HfTiC$_2$, (100) slab, t$_{film}$ ≈ 10 Å, surface ∥ parent {110}_cubic | HISS | work function: 3.55 eV
MnFePdNi(11-20) surface in P3m1, film thickness 7.7 Å | HSE06 (remark: doubtful) | work function: 4.09 eV
MgCu5 in C2/m, (110) surface, 10.0 Å film | MS0 | work function: 4.42 eV
CrMoAs$_2$(010) surface in Pmc2$_1$, film thickness 6.2 Å | v2-sregTM | work function: 3.50 eV
Be$_2$Zr(10-11) surface in P6/mmm, film thickness 9.2 Å | r²SCAN (remark: doubtful: the cells may differ in a second way, such as a distortion that only some of them made, so their differences needn't come from the stated change) | work function: 3.57 eV
L12 Mn3Sb in Pm-3m, (111) surface, 8.7 Å film | r²SCAN+rVV10 | work function: 4.08 eV
SrAgCrTe$_3$(010) surface in P2$_1$/m, film thickness 6.3 Å | r²SCAN+rVV10 | work function: 4.24 eV
Hf$_5$TaC$_6$, (010) slab, ~15 Å slab cut parallel to {110} of the cubic parent structure, with Si occupying the outermost C sites | HSE06 | work function: 4.88 eV
Mo3Co2NiSi3 in P3m1, (11-20) surface, 7.6 Å film | MS-B86bl | work function: 4.39 eV
ZrNi$_2$Ga, (110) slab, approx. thickness 8 Å, Al instead of the outermost Ga | HSE06 | work function: 3.85 eV
ZrNiAuAl(10-10) surface in P-3m1, film thickness 3.7 Å | HISS+SOC | work function: 3.75 eV
Hf$_2$TiN(010) surface in Immm, film thickness 8.1 Å | r²SCAN | work function: 3.37 eV